Computed values

At the r²SCAN level, monoclinic ZnCd2MgTe4 in Cm, no. 8 (shear strain of +1.5% between the [100] and [010] directions) shows an average nearest-neighbor distance ⟨dNN⟩ of 2.736 angstrom, a shortest bond length from Zn to its first coordination sphere of 2.655 angstrom and a d_max from Zn to its first coordination shell of 2.708 angstrom.

According to GGA-PBE, Co2Ni2VSi3 in Pm has a near-Fermi-level density of states (DOS, window half-width ≈ 0.2 eV) of 0.505 states/eV per atom.

At the GGA-PBE level, CaMnN2 in P63/mmc (+1% biaxial strain in the (11-20) plane) shows a magnetization M of 0.7 μB per atom.

At the LDA level, rhombohedral SnPbS2 in R-3m, no. 166 shows a ΔEf of -0.6 eV per atom.

According to GGA-PBE, cubic NaTe2O6 in Fd-3m, no. 227 has a near-Fermi-level density of states (DOS, window half-width ≈ 0.4 eV) of 0.079 states/eV per atom.

At the HSE06 level, Ba3ZrTi2O9 in Pmm2 (at 6 GPa) shows a calculated lowest direct band-gap energy E_dir of 3.937 eV.

According to GGA-PBE, ErFe4Sn12 in Im-3 has a ΔEf of 0.1 eV per atom.

According to PBE+rVV10L, orthorhombic Mo2WNbGe8 in Pmmm, no. 47 has a ΔEf of -0.2 eV per atom.

According to revTPSS, monoclinic Sn2GeSiO8 in Pm, no. 6 (+1.5% (001) biaxial strain) has a me* of 0.22 m₀.

According to GGA-PBE, hexagonal AgYO2 in P63/mmc, no. 194 (+1.2% (0001) biaxial strain) has a length of lattice vector a of 3.574 angstrom, a c-axis lattice parameter of 12.37 angstrom, a crystal density of 5.555 g/cm3, an average nearest-neighbor distance ⟨dNN⟩ of 2.128 angstrom, a shortest bond length from Y to its first coordination sphere of 2.303 angstrom and a d_max from Y to its first coordination shell of 2.303 angstrom.

At the PET-OMat-S (machine-learned potential) level, monoclinic Pb5Si3C4 in Pm, no. 6 shows a volume per atom of 23 Å3/atom.

At the GGA-PBE level, anatase TiO2 in I41/amd, no. 141 shows a static dielectric constant κ of 59. Experimentally, it has a static permittivity of 31 (anatase, average over directions).